{"compound": "AgIn2PSe2", "space_group": "I-4m2", "system": "(100) surface, 4.2 Å film", "method": "DFT (r2SCAN)", "calculated electronic band gap [eV]": 0.6}
{"compound": "potassium silver vanadium selenide K2AgVSe4", "space_group": "Fddd", "system": "As incorporated on the Se sublattice (As_Se), on 1 of 16 sublattice sites", "method": "DFT (PBEsol)", "remark": "doubtful: it relaxed to a cell whose proportions differ from the given one's by over 8%", "total spin magnetic moment of the cell [Bohr magnetons]": 1, "largest local magnetic moment (spin contribution) [Bohr magnetons]": 0.242}
{"compound": "intermetallic TaNbPd", "space_group": "P4/nmm", "system": "neutral Nb vacancy (V_Nb), supercell size: 24 atoms", "method": "DFT (r2SCAN)", "density of states N(E) averaged over approximately EF ± 0.4 eV [states/eV per atom]": 0.728}
{"compound": "platinum palladium telluride Pt2PdTe6", "space_group": "P-31m", "method": "DFT (PBEsol)", "remark": "without LO-TO splitting", "highest optical phonon frequency at Γ [cm^-1]": 177}
{"compound": "magnesium palladium antimonide MgPd2Sb", "space_group": "Fm-3m", "system": "(110) surface plane, d_slab = 6.8 Å", "method": "HSE03+SOC", "calculated electronic band gap [eV]": 0.0}
{"compound": "WC-type NbN", "system": "As incorporated on the Nb sublattice (As_Nb), on 1 of 18 sublattice sites", "method": "r²SCAN+SOC", "ΔE_sub [eV]": 5.4}
{"compound": "GdFeO3-type YVO3", "system": "(100) surface plane, d_slab = 5.6 Å", "method": "DFT (r2SCAN)", "largest local magnetic moment (spin contribution) [Bohr magnetons]": 1.506}
{"compound": "intermetallic MgYAu4Zn2", "space_group": "R-3m", "system": "Lu incorporated on the Y sublattice (Lu_Y), on 1 of 4 sublattice sites", "method": "DFT (r2SCAN)", "lattice parameter a [Å]": 4.492, "c lattice constant [Å]": 24.99, "doped-site bond distance d_avg, averaged over the 14 nearest neighbours [Å]": 3.184, "relative change in mean atomic volume [%]": -0.739}
{"compound": "SrTaNO2", "space_group": "Pmc21", "method": "DFT (r2SCAN)", "G_VRH [GPa]": 97.67, "E_VRH [GPa]": 245.1, "isotropic Poisson ratio (VRH)": 0.255, "vL (polycrystal) [km/s]": 6.146, "transverse sound velocity vt of the polycrystalline aggregate [km/s]": 3.526, "θD from elastic constants [K]": 492.2}
{"compound": "Ge2SSe", "space_group": "P21/c", "system": "2D form, 1 monolayer", "method": "rev-vdW-DF2", "energy of cleavage [J/m^2]": 0.5}
{"compound": "strontium calcium silicide SrCaSi4", "space_group": "I-4m2", "system": "(100) surface plane, d_slab = 10.8 Å", "method": "DFT (LDA)", "remark": "doubtful", "density of states N(E) averaged over approximately EF ± 0.2 eV [states/eV per atom]": 0.366}
{"compound": "calcium copper sulfide CaCu3S3", "space_group": "R-3", "system": "Sr incorporated on the Ca sublattice (Sr_Ca), on 1 of 8 sublattice sites", "method": "DFT (PBEsol)", "density of states N(E) averaged over approximately EF ± 0.4 eV [states/eV per atom]": 0.627}
{"compound": "Sr2RuCo3Ge4", "space_group": "C222", "system": "Fe substituting for Co (site 2 of 3), 1 in 9", "method": "r²SCAN+rVV10", "density of states N(E) averaged over approximately EF ± 0.4 eV [states/eV per atom]": 0.542}
{"compound": "LaMnFeSi2", "space_group": "I-4m2", "system": "(100) surface, 5.9 Å film", "method": "HSEsol", "calculated electronic band gap [eV]": 0.0}
{"compound": "NaRuBi2O6", "space_group": "P21/c", "system": "(001) surface, 16.0 Å film", "method": "PBEsol+DMFT", "remark": "not the ground state", "largest paramagnetic-state d-shell local moment at long times [Bohr magnetons]": 2.347, "max. instantaneous d moment [Bohr magnetons]": 2.657}
{"compound": "corundum-type In2S3", "system": "Ni incorporated on the In sublattice (Ni_In), on 1 of 12 sublattice sites", "method": "hybrid DFT (HSE06)", "remark": "doubtful: it includes the strain energy of another functional's geometry", "ΔE_sub [eV]": 1.6}